Simulation summary

Calculations on Heusler Ru2TaAl (space group Fm-3m) with hybrid DFT (HSE06) yield a computed electronic band gap of 0.44 eV.
With DFT (r2SCAN), we obtain for MgMnS4Zr (space group No. 74) a hole effective mass along the a axis of 0.69 mₑ, a hole effective mass along b of 1.3 mₑ and a c-axis hole effective mass of 3.2 mₑ.
With DFT (r2SCAN), we obtain for the 193Ir Mössbauer effect in IrLaY (space group No. 12) an Ir Mössbauer shift δ (w.r.t. Ir metal) of 2.46 mm/s.
With r²SCAN+rVV10, we obtain for C10H12N2O6SZn (space group No. 15) a K/G of 2.70, a longitudinal sound velocity vL of 4.18 km s⁻¹, a sound velocity vT (shear mode) of 2.08 km s⁻¹, a Debye velocity of 2.34 km s⁻¹, a Debye temperature TD of 327 K and a minimum lattice thermal conductivity of 1.0 W/m-K.
With r²SCAN+rVV10, we obtain for the 121Sb Mössbauer effect in GeSb2Te4 (space group No. 55) a Sb isomer shift δ (vs. InSb) of -4.31 mm/s, a Sb quadrupole interaction eQV_zz of 8.02 mm/s, a principal component of the electric field gradient at the antimony site of -18.3 ×10²¹ V/m² and an electric field gradient asymmetry η at the antimony nucleus of 0.15.
Calculations on CoLiO7P2 (space group No. 4) with hybrid DFT (HSE06) yield a computed Eg (direct) of 2.90 eV.
With r²SCAN+U, we obtain for CCrK2O7P (space group No. 11) a n(P 3p) per atom summed over filled states of 1.1, a barycentre of the filled part of the P 3p band referenced to the valence band edge Ev of -5.40 eV, a n(O 2p) per atom summed over filled states of 5.0 and a barycentre of the filled part of the O 2p band referenced to the valence band edge Ev of -3.18 eV.
With hybrid DFT (HSE06), we obtain for C13H6S12 (space group No. 2) a computed Eg (direct) of 2.05 eV and a computed E_gap with SO coupling of 1.77 eV.
Calculations on Sc2Se (space group No. 164) with DFT (r2SCAN) yield a Bader partial charge averaged over Sc sites of 0.77 e and a Bader partial charge averaged over Se sites of -1.54 e.
With DFT (r2SCAN), we obtain for IrY (space group No. 62) an average imaginary part of the interband relative permittivity (800–2500 nm) of 41.
Calculations on C4H10N12O2 (space group No. 9) with r²SCAN+rVV10 yield an energy above the ground-state hull of 366 meV atom⁻¹, an atomization energy per atom of 4.21 eV atom⁻¹ and a density of 1.71 g cm⁻³.
With DFT (r2SCAN), we obtain for Ag4Au3Ba2In (space group No. 115) a n(Ba 5p) per atom summed over filled states of 6.0, a DOS-weighted average of E − EF over occupied Ba 5p states of -13.81 eV, a n(Ag 4d) per atom summed over filled states of 9.9, a DOS-weighted average of E − EF over occupied Ag 4d states of -4.74 eV, a n(Au 5d) per atom summed over filled states of 9.8 and a DOS-weighted average of E − EF over occupied Au 5d states of -4.35 eV.
Calculations on GeMgV (space group No. 129) with DFT (r2SCAN) yield a volume-normalised absorption cross-section of a small spherical particle in water over 400–700 nm of 11 μm²/μm³ and a volume-normalised absorption cross-section of a small spherical particle in water over 700–1350 nm of 3.9 μm²/μm³.
With DFT (r2SCAN), we obtain for Ag2InRh (space group No. 123) a Drude plasma frequency of 4.55 eV, a vF,rms of 7.86 ×10⁵ m/s, a λ × ρ0 of 19.8 ×10⁻¹⁶ Ω m², a minimum plasma frequency of 3.43 eV, a ħω_p (max) of 5.02 eV and a ρλ product along the best axis of 17.1 ×10⁻¹⁶ Ω m².
Calculations on Ag2Mg6Y (space group No. 123) with DFT (r2SCAN) yield a Drude plasma frequency of 6.17 eV, a vF,rms of 8.56 ×10⁵ m/s, a λ × ρ0 of 11.5 ×10⁻¹⁶ Ω m², a minimum plasma frequency of 5.43 eV, a ħω_p (max) of 6.50 eV and a ρλ product along the best axis of 10.5 ×10⁻¹⁶ Ω m².
With DFT (r2SCAN), we obtain for BaPb2TeO6 (space group P21/c) an energy above the ground-state hull of 30 meV atom⁻¹, an atomization energy per atom of 4.36 eV atom⁻¹, a density of 7.68 g cm⁻³ and an E_form (SOC) of -1.594 eV atom⁻¹.
With r²SCAN+U+rVV10, we obtain for Br4Cl2Cs2Mn (space group No. 139) a separation of the two highest valence bands in the VBM spin channel of 0.32 eV.
Calculations on Cs3GaO3 (space group No. 12) with DFT (r2SCAN) yield an energy above the ground-state hull of 0.0 meV atom⁻¹, an atomization energy per atom of 3.62 eV atom⁻¹ and a density of 5.25 g cm⁻³.
With DFT (r2SCAN), we obtain for CaH2P4O12 (space group P21/c) a splitting of the top two valence bands of 0.00 eV.
With DFT (r2SCAN), we obtain for Ag4CuPd7 (space group No. 164) a bare Drude plasma energy of 5.95 eV, a smallest principal Drude plasma energy ħω_p of 4.87 eV, a localized surface plasmon resonance quality factor −ε1/ε2 at 633 nm of 0.57, an absorptance averaged over the solar spectrum in the opaque limit of 32 %, a visible light transmittance of a 10 nm film of 29 % and a hyperbolic spectral bandwidth Δ(ħω) of 0.00 eV.
With r²SCAN+rVV10, we obtain for CoRb2Se2 (space group No. 72) a modulus of rigidity of 8.8 GPa, a Young's modulus (Y) of 23.7 GPa, a Poisson's ratio ν of 0.34, a density of 4.16 g cm⁻³, a bulk modulus under hydrostatic loading of 24.9 GPa and a universal elastic anisotropy index of 2.8.
With DFT (r2SCAN), we obtain for Mg14SbZn (space group No. 38) a cell volume per atom of 22.1 Å3/atom.
With DFT (r2SCAN), we obtain for La2ScZn (space group No. 44) a partial DOS of La 5d states at EF per eV and La atom of 1.06, a partial DOS of La 4f states at EF per eV and La atom of 0.14, a partial DOS of Sc 3d states at EF per eV and Sc atom of 1.10 and a partial DOS of Zn 3d states at EF per eV and Zn atom of 0.016.
Calculations on Al(NH3)2F3 (space group C2/m) with r²SCAN+rVV10 yield a mean Al Bader volume of 3.2 Å3, a mean N Bader volume of 14.1 Å3, a mean H Bader volume of 2.9 Å3 and a mean F Bader volume of 14.2 Å3.